DFT results

At the DFT-r2SCAN level, $\mathrm{Pb_{Ga}}$ (5-fold site) in orthorhombic intermetallic La$_{2}$Pt$_{4}$NiGa$_{3}$ (C222) (1/9 substitution) shows a substitution energy of 1.41 eV.
According to HSE06+D3(BJ), $\mathrm{As_{Sb}}$ in rhombohedral Sb$_{2}$STe$_{2}$ (R-3m) (1/14 substitution) (remark: doubtful: it includes the strain energy of another functional's geometry) has a substitution energy of 0.47 eV.